Compound & Space group & Method & Remark & E$_{f}$ [eV atom⁻¹] \\
\hline
Sr3SmV2O9 & P63/mmc & PBE+U & - & -3.03 \\
rhombohedral Pt$_{2}$CoNiSi$_{8}$ & R3m & DFT-r2SCAN & doubtful: it includes the strain energy of another functional's geometry & -0.40 \\